{"formula": "Si(100)-(2×1):Cl with Cl–Si–Si–Cl dimers", "case": "F atom (in F5Ta; bonded to Ta; F-Ta 1.87 Å; one of 3 alike) of reacted TaF5 (turned into ClF5Ta (with Cl from the slab, on Si)), adsorbate coverage of 0.85 per nm²", "xc": "HSE06 ΔSCF on r²SCAN+rVV10 geometries", "remark": "its lab check passed, but had no case like this; other products may be lower", "core-level F 1s binding energy (from the vacuum level of the adsorbate-free surface, calibrated to one measured line) [eV]": 690.71}
{"formula": "fluorinated monoclinic HfO2(-111) with a surface F density of 18.3 × 10¹⁴ cm⁻²", "case": "surface F atom (bonded to Hf; 0.5 Å below the adsorbate-free surface's top heavy atom) beside intact adsorbed SiHMe3, adsorbate coverage of 0.76 per nm²", "xc": "PBEsol ΔSCF on r²SCAN+rVV10 geometries", "remark": "its lab check passed, but had no case like this; the surface is metastable, as it has a lower form; a bond of the surface opens", "core-level F 1s binding energy (from the vacuum level of the adsorbate-free surface, calibrated to one measured line) [eV]": 691.10}